Calculations on Pd2ThLaSi6 (P4mm) (element: Pd) with r2SCAN yield an average screening contribution to the Pd 3d5/2 shift of 0.73 eV.